We ran PET-OMat-S (machine-learned potential) on Cu2HgSiSTe3 (Cm) and found that its K_0 is 49 GPa. We ran MACE-MPA-0 (machine-learned potential) on TaPd6Zn (P4/mmm) and found that its K_0 is 176 GPa. When Au2SiSe3 (Cc) is calculated with DFT-PBEsol, the K_0 is 29 GPa. We ran PET-MAD-S 1.6 (machine-learned potential) on MoZn3Ga3 (R-3m) and found that its K_0 is 97 GPa. We ran DFT-PBEsol on AlGa2PSb2 (I-4m2) and found that its K_0 is 60 GPa. We ran DFT-PBEsol on BaIn2O4 (P21/m) and found that its K_0 is 107 GPa. We ran PET-OMat-S (machine-learned potential) on Y2MoO6 (I-42m) and found that its K_0 is 120 GPa. When CuZnIn2 (P63/mmc) is calculated with DFT-PBEsol, the K_0 is 58 GPa. When TaNb3CN (Imm2) is calculated with PET-OMAD-S (machine-learned potential), the K_0 is 211 GPa. When TaWN (P31m) is calculated with DFT-PBEsol, the K_0 is 326 GPa. We ran DFT-PBEsol on SrZn2Ga3 (P6/mmm) and found that its K_0 is 58 GPa. When Cd3Zn3S2Te4 (Cm) is calculated with Stillinger-Weber (force field), the K_0 is 60 GPa. We ran PET-MAD-S 1.6+D3(BJ) (machine-learned potential) on FrCdCl3 (Pm-3m) and found that its K_0 is 40 GPa. When CuGa3P2Se2 (P-4m2) is calculated with DFT-PBEsol, the K_0 is 78 GPa. When LaNiGe2Sn (I4mm) is calculated with DFT-PBEsol, the K_0 is 93 GPa. We ran DFT-PBEsol on TlCdRhCl6 (P312) and found that its K_0 is 22 GPa. We ran DFT-PBEsol on LaBiO2I2 (P4mm) and found that its K_0 is 26 GPa. We ran PET-OMat-S (machine-learned potential) on WRu4Al3 (P4/mmm) and found that its K_0 is 228 GPa. When TaTiMo4 (P-3m1) is calculated with DFT-PBEsol, the K_0 is 236 GPa. We ran PET-OMat-S (machine-learned potential) on CsK2Co3Se6 (C2/m) and found that its K_0 is 49 GPa. When TaNiIr2 (I-4m2) is calculated with DFT-PBEsol, the K_0 is 308 GPa. We ran DFT-PBEsol on Ba3SrSi2S8 (C2) and found that its K_0 is 35 GPa. When La3Bi6SbAs2 (C2/m) is calculated with DFT (r2SCAN), the K_0 is 58 GPa. We ran hybrid DFT (HSE06) on ScCuNiSn (F-43m) and found that its K_0 is 122 GPa.